compound; symmetry; functional; remark; mixing enthalpy with respect to I4/mmm V2Rh2In and I4/mmm Nb2Rh2In [meV per atom]
NbVRh2In; I4mm, No. 107; OFR2; doubtful: it includes the strain energy of another functional's geometry; 15.16
NbV3Rh4In2; Amm2; OFR2; doubtful: it includes the strain energy of another functional's geometry; 19.17
Nb3VRh4In2; Amm2, No. 38; r2SCAN; -; 21.21